Simulation summary

Within r²SCAN, the neutral Sr vacancy in Sr2LaRh4Sb3 [P-4m2] (30-atom cell, from the pure elements) is found to have a formation energy E_f of 2.76 eV. Within LDA, a neutral Ag interstitial in Ba2Ag4BiAs3 [P-4m2] (30-atom cell, from the pure elements) (remark: doubtful: it includes the strain energy of another functional's geometry) is found to have a formation energy E_f of 1.06 eV. A neutral S interstitial in Rh3S8 [R-3] (33-atom cell, Rh-rich) was studied in PBEsol, where its formation energy E_f equals 3.52 eV. Within PBEsol, a neutral He interstitial in Fr2Se3 [Cc] (30-atom cell, Se-rich) is found to have a formation energy E_f of 0.31 eV. Within PBEsol, a neutral F interstitial in Ga5AlAs3Sb3 [Cm] (36-atom cell, from the pure elements) is found to have a formation energy E_f of -2.75 eV. Within PET-OMat-S+D3(BJ) (machine-learned potential), a neutral Se interstitial in La2SeF2Cl2 [R-3m] (28-atom cell, from the pure elements) is found to have a formation energy E_f of 1.91 eV. Neutral Mo on the Ir site (site 1 of 2) in Mo3RuIrPt [Amm2] (36-atom cell, from the pure elements) was studied in MACE-MPA-0 (machine-learned potential), where its formation energy E_f equals 0.61 eV. Neutral Sb on the As site (site 3 of 4) in Ga2AlAs2Sb [Pm] (24-atom cell, from the pure elements) was studied in AM05 (remark: doubtful: it includes the strain energy of another functional's geometry), where its formation energy E_f equals 0.60 eV.